H-occupied O vacancy in amorphous In-Zn oxide with In:Zn = 1:3, H bound to a pair of Zn atoms at distances of 1.63 and 1.71 Å, q = -1, no O closer to H than the one at 2.35 Å
functional: r2SCAN
remark: a learned potential made the glass; this method's wavenumbers just missed their lab check
highest harmonic wavenumber of H: 1776 cm⁻¹
QB(H): -0.44 e

isolated Sr⁰–Ru⁰ atom pair, lowest electronic state found, relative to the separated-atom limit
functional: scalar-relativistic CCSD(T)
remark: not checked against measurements
interaction energy ΔE_int at 1 Å: 187.8 eV
interaction energy ΔE_int at 1.1 Å: 115.2 eV
interaction energy ΔE_int at 1.2 Å: 71.14 eV
interaction energy ΔE_int at 1.3 Å: 43.74 eV
interaction energy ΔE_int at 1.4 Å: 26.42 eV
interaction energy ΔE_int at 1.5 Å: 15.45 eV